Computed values

the reaction Mo((CH3)3CN)(N(CH3)2)2* → Mo((CH3)3CN)(N(CH3)2)* + N(CH3)2* on Si-terminated Mo5Si3(110) / harmonic transition-state theory on r2SCAN+rVV10//rev-vdW-DF2 (remark: the same calculation in rev-vdW-DF2 missed its lab check on barriers; a ligand is bound by another atom than usual; the barrier may be too low, as DFT didn't follow the whole path) / log10 of the site-normalized backward rate constant in s⁻¹ at unit coverages, 300 °C 0.4
the reaction CH3CHCHNCH3* → CH3CCHNCH3* + H* on Al/Cu-terminated θ-CuAl2(101) / harmonic transition-state theory on rev-vdW-DF2 (remark: this method missed its lab check on barriers; the surface itself rearranges) / log10 of the site-normalized backward rate constant in s⁻¹ at unit coverages, 300 °C 6.2
reaction Hf(MeCp)2(NH2)* → Hf(MeCp)2(NH)* + H* on Hf/N-terminated HfN(100) / harmonic transition-state theory on rev-vdW-DF2 (remark: this method missed its lab check on barriers; an adsorbate's ring lies on the surface, and has nearly left its metal) / log10 of the site-normalized backward rate constant in s⁻¹ at unit coverages, 300 °C -4.8
SiH2Cl2* → SiH2Cl* + Cl* step on IrSi(011) with Si termination, axes b < a < c, and 5.1 F per nm² preadsorbed, supercell area of 1.57 nm² / harmonic transition-state theory on RPBE//rev-vdW-DF2 (remark: only an estimate, as no saddle converged) / log10 of the site-normalized backward rate constant in s⁻¹ at unit coverages, 300 °C 6.8